Simulation summary

amorphous SiO<sub>2</sub> surface with an OH density of 4.1 nm⁻², (cyclopentadienyl)tris(dimethylamido)hafnium adsorbed on a full inhibitor layer of 2,2,6,6-tetramethyl-3,5-heptanedione (enol) (bound by Hthd + OH* → C11H19O2* + H2O; 1.4 per nm²), less one molecule per cell,, 1.45 nm² periodic slab model / transition-state theory on r²SCAN+rVV10 (remark: not checked against measurements; one patch of a glass that a learned potential made; the slab has a lower form; with estimated vibrations) / Arrhenius activation energy for molecular desorption (250 °C) 0.93 eV / log10 of the desorption prefactor of the molecularly adsorbed species in s⁻¹ at 250 °C 19.1 / common logarithm of k<sub>des</sub> in s⁻¹ for the molecularly adsorbed species leaving intact at 150 °C 7.9 / common logarithm of k<sub>des</sub> in s⁻¹ for the molecularly adsorbed species leaving intact at 250 °C 10.1 / common logarithm of k<sub>des</sub> in s⁻¹ for the molecularly adsorbed species leaving intact at 350 °C 11.5
a-Si<sub>3</sub>N<sub>4</sub> with an areal density of 4.3 per nm² for NH<sub>2</sub> and 4.3 per nm² for NH, tris(acetylacetonato)ruthenium adsorbed on a full inhibitor layer of acetic acid (bound by AcOH + NH2* → C2H3O2* + NH3; 4.3 per nm²), 1.16 nm² periodic slab model / transition-state theory on rev-vdW-DF2//r²SCAN+rVV10 (remark: not checked against measurements; crowded by its periodic images; one patch of a glass that a learned potential made; the slab has a lower form; with estimated vibrations) / Arrhenius activation energy for molecular desorption (250 °C) 0.76 eV / common logarithm of k<sub>des</sub> in s⁻¹ for the molecularly adsorbed species leaving intact at 150 °C 10.2 / common logarithm of k<sub>des</sub> in s⁻¹ for the molecularly adsorbed species leaving intact at 250 °C 11.9 / common logarithm of k<sub>des</sub> in s⁻¹ for the molecularly adsorbed species leaving intact at 350 °C 13.1